DFT results

When Fe3Rh2 [I4/mmm] is calculated with WC, the magnetization M is 2.2 Bohr magnetons per atom. In the lab, Fe0.6Rh0.4 (alloy) shows a saturation moment per atom of 2.26 μB (0 K). We ran TM on Co2BaSb2 [I4/mmm] and found that its magnetization M is 0.4 Bohr magnetons per atom.